First-principles data

| Formula | Space group | System | Theory | d_NN(Ga–P) at q = 0 [Å] | off-centre displacement of the Ga atom at charge 0 [Å] |
|---|---|---|---|---|---|
| zinc-blende BP | F-43m | Ga on B's site | HSE | 2.18 | 0.02 |